Simulation summary

Task: estimate the r2SCAN result for a neutral Ga-on-In antisite in GaAl2InO6 (space group R3) (40-atom cell, from the pure elements).
Answer: ΔE_f -0.7 eV

Task: estimate the PBE+D3(BJ) result for a neutral Cu vacancy in SrCuSb (space group P63/mmc) (24-atom cell, from the pure elements) (remark: doubtful: it includes the strain energy of another functional's geometry).
Answer: ΔE_f 0.2 eV

Task: estimate the PBEsol result for a neutral Al vacancy (site 4 of 4) in GaAl7As8 (space group C2/m) (32-atom cell, from the pure elements).
Answer: ΔE_f 1.8 eV

Q: What does PBE give for a neutral Se vacancy defect (Vac(Se)) (next to 3 Ta) in TaWSe4 (space group #187) (24-atom host supercell, chemical potentials taken from the elemental phases) (remark: doubtful: it includes the strain energy of another functional's geometry)?
A: The ΔE_f is 2.5 eV.

Task: estimate the SevenNet-l3i5 (machine-learned potential) result for a neutral Pt vacancy in Ti4PdPt3Ge4 (space group P-43m) (24-atom cell, from the pure elements).
Answer: ΔE_f 2.6 eV

Task: estimate the revPBE+D3(BJ) result for a neutral Cd vacancy defect (Vac(Cd)) in a sheet of cadmium fluoride (CdF2) (supercell size: 36 atoms, chemical potential limit: F-rich) (remark: doubtful: it includes the strain energy of another functional's geometry).
Answer: ΔE_f 1.5 eV

Q: What does r2SCAN give for a neutral N vacancy defect (Vac(N)) (next to 2 Si and 1 Ti) in TiSiN2O (space group #9) (30-atom host supercell, chemical potentials taken from the elemental phases) (remark: doubtful: it includes the strain energy of another functional's geometry)?
A: The ΔE_f is 4.6 eV.

Task: estimate the PBEsol result for a neutral Sc vacancy defect (Vac(Sc)) in lithium scandate (LiScO2) (space group #141) (32-atom host supercell, chemical potentials taken from the elemental phases).
Answer: ΔE_f 13.6 eV

Q: What does PBEsol give for a neutral Si vacancy defect (Vac(Si)) in B27 titanium monosilicide (supercell size: 32 atoms, chemical potential limit: Ti-rich)?
A: The ΔE_f is 1.3 eV.

Q: What does WC give for a neutral Ti vacancy (site 1 of 2) in Ti3CN2 (space group Immm) (30-atom cell, from the pure elements) (remark: doubtful: it includes the strain energy of another functional's geometry)?
A: The ΔE_f is 5.3 eV.

Q: What does PET-OMAD-S (machine-learned potential) give for a neutral B interstitial (B(i)) in WMoB (space group #156) (27-atom host supercell, chemical potentials taken from the elemental phases)?
A: The ΔE_f is -0.3 eV.

Q: What does PBE+D3(BJ) give for a neutral Se vacancy defect (Vac(Se)) (site 1 of 3) in Hf2TiSe6 (space group #164) (36-atom host supercell, chemical potentials taken from the elemental phases)?
A: The ΔE_f is 3.7 eV.

Task: estimate the PBEsol result for neutral In on the Ga site (In(Ga)) in InGaAl2N4 (space group #6) (32-atom host supercell, chemical potentials taken from the elemental phases).
Answer: ΔE_f 1.7 eV

Q: What does r2SCAN give for a neutral S vacancy defect (Vac(S)) (next to 3 Al and 1 Cu) in CuAl5S8 thiospinel (28-atom host supercell, chemical potentials taken from the elemental phases) (remark: doubtful: it includes the strain energy of another functional's geometry)?
A: The ΔE_f is 4.3 eV.

Task: estimate the PBE result for neutral Sn on the Au site (Sn(Au)) (next to 9 Au and 3 Sn) in ζ′-Au5Sn (supercell size: 24 atoms, chemical potential limit: Sn-rich) (remark: doubtful).
Answer: ΔE_f 0.3 eV

Q: What does PET-OMat-S (machine-learned potential) give for a neutral Ga interstitial in Ga2SbAs (space group Pmm2) (24-atom cell, from the pure elements)?
A: The ΔE_f is 1.5 eV.

Task: estimate the PBE result for a neutral Si vacancy in Ge3Si3N8 (space group P-6) (28-atom cell, from the pure elements).
Answer: ΔE_f 11.3 eV

Q: What does PBE give for a neutral Ca vacancy defect (Vac(Ca)) in CaPbF4 (space group #166) (-1% biaxial strain in the (0001) plane (cubic {111}), 24-atom supercell, referenced to the pure elements)?
A: The ΔE_f is 11.3 eV.

Task: estimate the PBE result for a neutral La vacancy in LaYAl2O6 (space group R32) (40-atom cell, from the pure elements).
Answer: ΔE_f 12.4 eV

Task: estimate the PBE result for a neutral B vacancy in LiB2C4 (space group Cmmm) (28-atom cell, from the pure elements).
Answer: ΔE_f 3.1 eV

Task: estimate the r2SCAN result for a neutral Pb vacancy defect (Vac(Pb)) (site 2 of 2) in PbSiGe2 (space group #1) (32-atom host supercell, chemical potentials taken from the elemental phases).
Answer: ΔE_f 2.0 eV

Task: estimate the optB88-vdW result for a neutral Mn interstitial (Mn(i)) in MnGa4 (space group #229) (supercell size: 30 atoms, chemical potential limit: Mn-rich) (remark: doubtful: it includes the strain energy of another functional's geometry).
Answer: ΔE_f 1.1 eV

Q: What does SevenNet-0 (machine-learned potential) give for a neutral Zn vacancy defect (Vac(Zn)) in zinc aluminum selenide (ZnAl2Se4) (space group #82) (35-atom host supercell, chemical potentials taken from the elemental phases)?
A: The ΔE_f is 2.5 eV.

Task: estimate the MACE-MPA-0 (machine-learned potential) result for neutral O in an interstitial position (O(i)) in HfTiSi4 (space group #2) (36-atom host supercell, chemical potentials taken from the elemental phases).
Answer: ΔE_f -1.4 eV

Q: What does LDA give for neutral O in an interstitial position (O(i)) in gallium phosphide (GaP) (space group #166) (supercell size: 28 atoms, chemical potential limit: Ga-rich)?
A: The ΔE_f is -2.0 eV.

Task: estimate the r2SCAN result for neutral P on the As site (P(As)) (site 3 of 3) in Ca2Be4As3P (space group #1) (50-atom host supercell, chemical potentials taken from the elemental phases).
Answer: ΔE_f -0.2 eV

Q: What does PET-MAD-S 1.6 (machine-learned potential) give for a neutral N vacancy defect (Vac(N)) (site 3 of 4) in TiMo7N8 (space group #156) (32-atom host supercell, chemical potentials taken from the elemental phases)?
A: The ΔE_f is 2.1 eV.

Q: What does PET-OMAD-S (machine-learned potential) give for neutral Ru on the Ir site (Ru(Ir)) in NbRu2Ir (space group #123) (32-atom host supercell, chemical potentials taken from the elemental phases)?
A: The ΔE_f is 0.8 eV.

Task: estimate the SevenNet-l3i5 (machine-learned potential) result for a neutral O vacancy defect (Vac(O)) (site 1 of 3) in MgZn2O3 (space group #44) (+1% biaxial strain in the (100) plane (cubic {110}), 30-atom supercell, referenced to the pure elements).
Answer: ΔE_f 4.0 eV

Q: What does r2SCAN give for a neutral Ni interstitial (Ni(i)) in PdNiSi2 (space group #11) (32-atom host supercell, chemical potentials taken from the elemental phases) (remark: doubtful: it includes the strain energy of another functional's geometry)?
A: The ΔE_f is -0.2 eV.

Task: estimate the PBEsol result for a neutral O vacancy (site 1 of 2) in SiO2 (space group P6322) (36-atom cell, Si-rich).
Answer: ΔE_f 0.8 eV

Q: What does r2SCAN give for a neutral Li vacancy defect (Vac(Li)) (site 2 of 2) in lithium thiophosphate (Li3PS4) (space group #121) (32-atom host supercell, chemical potentials taken from the elemental phases)?
A: The ΔE_f is 3.9 eV.